DFT results

crystal & symmetry & case & method & remark & result \\
\hline
bare Mo(110) & - & surface Mo atom (bonded to 10 Mo, and to C of the adsorbate; level with the adsorbate-free surface's top heavy atom; one of 2 alike) beside intact adsorbed thiophene, coverage 0.89 per nm² & r2SCAN on r2SCAN+rVV10 geometries & at best metastable, as a reacted form is lower & Bader charge on Mo in the ground state 0.12 e; QTAIM charge of Mo in the presence of the core hole, including the hole's charge -0.32 e; peak-to-peak variation of the initial-state molybdenum 3d5/2 shift among like atoms 0.05 eV \\
Σ3 [1-10] (11 11 -4)/(1 1 16) asymmetrical tilt grain boundary in bcc tungsten & - & - & RPBE & not checked against measurements & ideal work of separation 5.40 J m-2 \\
amorphous HfO2 with 6.7 OH per nm² & - & reaction O-H* + Hf(NMe2)4 → O-Hf(NMe2)3* + HNMe2 (Hf(NMe2)4 = tetrakis(dimethylamido)hafnium) at a full inhibitor layer of aniline (bound by aniline + OH* → C6H6N* + H2O; 4.2 per nm²), 1.19 nm² cell, gas at 10 Pa & transition-state theory on r2SCAN+rVV10 & not checked against measurements; a surface atom is drawn up, over an unknown barrier; an unconfirmed saddle; one patch of a glass that a learned potential made; with estimated vibrations & log10 of the net rate per site in s⁻¹ at 150 °C, ignoring competing reactions -26.1; log10 of the net rate per site in s⁻¹ at 250 °C, ignoring competing reactions -22.2; log10 of the net rate per site in s⁻¹ at 350 °C, ignoring competing reactions -19.4 \\
a-C:H (36 at.% H, C96H54) & - & one Cl2 molecule & PBE0-D3(BJ) on r2SCAN+rVV10 geometries & not checked against measurements; the glass is a bond-switching model; for the intact gas, which may also react with the glass & binding energy at the deepest site in the host (free gas as zero, negative if bound, median across 5 cells) 1.69 eV \\
model structure 4 for the SiO2-on-Si(001) system & - & Si atom (bonded to 4 Si at 2.35 to 2.36 Å; 9.0 Å into the Si from the interface) in a stack & PBEsol ΔSCF on HSE06 geometries & atoms' shifts narrowly missed their lab check; one small model of the interface; the frozen core made Si's shifts 12% too large in test molecules & Si 2p binding energy shift relative to the average inside the Si layer 0.00 eV; initial-state component of the Si 2p chemical shift from the mean peak position inside the silicon 0.00 eV; screening contribution to the Si 2p binding energy shift relative to the average in the interior of the Si layer 0.00 eV \\
amorphous Al2O3 with 7.2 × 10¹⁴ F atoms/cm² & - & reaction F* + aniline → NHPh* + HF, supercell area 1.11 nm², p_gas = 10 Pa & transition-state theory on ωB97M-V//r2SCAN+rVV10 & not checked against measurements; one patch of a glass that a learned potential made; the slab has a lower form & −k_B d ln k_des/d(1/T) of the gaseous product at 250 °C 0.29 eV; log10 of the first-order rate constant for desorption of the gaseous product in s⁻¹ at 250 °C 12.4 \\
disilicon dinitride oxide & Cmc21, No. 36 & V_O–V_Si, charge 0, spin 1, about C1 symmetry, nucleus: O with 2 Si at 1.61 to 1.64 Å, 5.21 Å from the atom with the most spin & r2SCAN on HSE06 geometries & the ground state is unsure; in a test radical the isotropic part was over 25% off the all-electron value & ¹⁷O isotropic hyperfine coupling constant -2.30 MHz; b(¹⁷O) in A∥ = a + 2b -1.22 MHz \\
dissociative electron attachment to gas-phase SiOF yielding SiF⁻ + O & - & - & B2GP-PLYP-D3(BJ)//ωB97X-D3(BJ) & not checked against measurements & thermochemical threshold E_th(0 K) 4.88 eV \\
bare GaN(11-20) & - & reaction AlCH3(g) → AlCH3* (adsorption of a growth species), 1.14 nm² supercell & r2SCAN+rVV10 & its k-points omit Γ, so the gap may be too wide & highest occupied level of the slab (before adsorption, relative to vacuum) -6.20 eV; lowest unoccupied level of the slab (before adsorption, relative to vacuum) -3.12 eV; highest occupied level of the slab (with the molecule adsorbed, relative to vacuum) -5.07 eV; lowest unoccupied level of the slab (with the molecule adsorbed, relative to vacuum) -2.55 eV \\
wz-AlN with a cation-site B concentration of 16.7% & - & (0001) growth plane, +1% biaxial strain, disorder represented by a single quasi-random Al40B8N48 supercell & LDA & the same calculation in r2SCAN+rVV10 missed its lab check & kt² 8.2 % \\
gaseous TiF2Cl2 & - & name: dichlorodifluorotitanium & PBE0-D3(BJ)//ωB97X-D3(BJ) & not checked against measurements & adiabatic ionization potential 11.43 eV; vertical electron affinity 1.73 eV; adiabatic electron affinity EA_ad 2.42 eV; vertical detachment energy of the anion 3.08 eV \\
dissociative attachment process e + VO2F → F⁻ + VO2 in the gas phase & - & - & B2GP-PLYP-D3(BJ)//ωB97X-D3(BJ) & not checked against measurements & thermochemical threshold E_th(0 K) 2.75 eV \\
pair of neutral Cs and Re atoms in vacuum & - & lowest electronic state found, relative to the separated-atom limit & scalar-relativistic CCSD(T) & not checked against measurements; lacks spin-orbit coupling, which matters here; less sure, as one determinant describes the pair poorly & two-body interaction energy at 2 Å separation 5.462 eV; two-body interaction energy at 2.2 Å separation 2.795 eV; two-body interaction energy at 2.8 Å separation 0.373 eV; two-body interaction energy at 3 Å separation 0.125 eV \\
periodic bulk crystal of ZnF2 & P42/mnm & etch reaction ZnF2(s) + 2 HNMe2(g) → Zn(NMe2)2(g) + 2 HF(g) & RPBE//r2SCAN+rVV10 & only r2SCAN+rVV10 has a lab check's verdict & overall ΔE per removed atom 2.63 eV \\
the gas-phase ligand exchange Rh(C2H4)2(acac) + AlH3 → RhH(C2H4)2 + AlH2(acac) & - & acac: acetylacetonate & transition-state theory with Eckart tunneling on PW6B95-D3(BJ)//ωB97X-D3(BJ) & not checked against measurements; in ωB97M-V at 300 °C it's limited by collisions, so only an upper bound; overstated, as the saddle lies below the reactants & base-10 logarithm of the limiting high-pressure rate constant k_∞ in cm³ molecule⁻¹ s⁻¹ at 100 °C -9.4; base-10 logarithm of the limiting high-pressure rate constant k_∞ in cm³ molecule⁻¹ s⁻¹ at 200 °C -9.3; base-10 logarithm of the limiting high-pressure rate constant k_∞ in cm³ molecule⁻¹ s⁻¹ at 300 °C -9.3; base-10 logarithm of the limiting high-pressure rate constant k_∞ in cm³ molecule⁻¹ s⁻¹ at 400 °C -9.2 \\
HF adsorbed on silicon (100)-(2×1) terminated with one Cl per dimer atom & - & molecular adsorption, coverage 0.85 nm⁻² & r2SCAN+rVV10 & - & net QTAIM charge of the adsorbate -0.06 e; ΔE_vac on adsorption -0.12 eV \\